DFT results

rigid-ion Morse (force field) run on orthorhombic TiBaO3 (Amm2), under biaxial strain of +2% in the (010) plane, other dimensions fixed (remark: doubtful) finished: energy relative to the unstrained cell = 12.09 meV/atom, mean in-plane stress, positive in tension = 7.186 GPa
DFT-LDA run on trigonal ordered Al0.5Ga1.5NP (P3m1), under biaxial strain of +0.8% in the (0001) plane (remark: doubtful: it includes the strain energy of another functional's geometry) finished: energy relative to the unstrained cell = 4.212 meV/atom